Simulation summary

H_i point defect near the interface of a-HfO<sub>2</sub> on a-SiO<sub>2</sub>, z = 2.5 Å into a-SiO<sub>2</sub> (z = 0 at interface 2), nearest bonded atoms 1 O at q = +1 and 1 Si at q = -1; HSE06 (remark: one site in one model; a metastable level; includes a wider rearrangement of the stack; the H stays a proton, with its electrons on the stack's own atoms; this method missed its lab check); trap energy E<sub>T</sub> − E<sub>V</sub> for the +1/0 transition, with respect to the a-HfO<sub>2</sub> valence band 4.95 eV; (+1/0) charge transition level below the CBM of amorphous HfO<sub>2</sub> 0.61 eV; trap energy E<sub>T</sub> − E<sub>V</sub> for the +1/0 transition, with respect to the a-SiO<sub>2</sub> valence band 5.44 eV; (+1/0) charge transition level below the CBM of amorphous SiO<sub>2</sub> 2.03 eV
V_O near the a-HfO<sub>2</sub>/a-Al<sub>2</sub>O<sub>3</sub> interface, site in the amorphous Al<sub>2</sub>O<sub>3</sub> film, 1.9 Å off interface 2, bonds to 3 aluminum and 1 hafnium; HSE06 (remark: one site in one model; a nearby site is lower; a lower state of another sort isn't counted; not converged with the cell's size; a lower structure may be missing; this method missed its lab check); trap energy E<sub>T</sub> − E<sub>V</sub> for the +2/0 transition, with respect to the a-HfO<sub>2</sub> valence band 3.78 eV; (+2/0) charge transition level below the CBM of amorphous HfO<sub>2</sub> 1.78 eV; trap energy E<sub>T</sub> − E<sub>V</sub> for the +2/0 transition, with respect to the a-Al<sub>2</sub>O<sub>3</sub> valence band 3.61 eV; (+2/0) charge transition level below the CBM of amorphous Al<sub>2</sub>O<sub>3</sub> 1.83 eV